Simulation summary

[r²SCAN+rVV10] RuAl(110) [Pm3̄m] on a ScRh₃(100) [Pm3̄m] substrate: work of separation = 4.52 J/m², shortest distance across = 2.37 Å, contact potential = -0.168 eV
[r²SCAN+rVV10] AlSb(110) [F4̄3m] on a CaMg₂Sb₂(101̄1) [P3̄m1] substrate: work of separation = 0.390 J/m², shortest distance across = 2.78 Å, interface dipole = 1.04 eV
[r²SCAN+rVV10] Mg₄Nb₂O₉(0001) [P3̄c1] on a Ga₂O₃(0001) [R3̄c] substrate: work of separation = 2.96 J/m², shortest distance across = 2.06 Å, interface dipole = -2.86 eV
[r²SCAN+rVV10] MgTe₂(110) [Pa3̄] on an AlAs(110) [F4̄3m] substrate: work of separation = 0.817 J/m², shortest distance across = 2.70 Å, interface dipole = -0.199 eV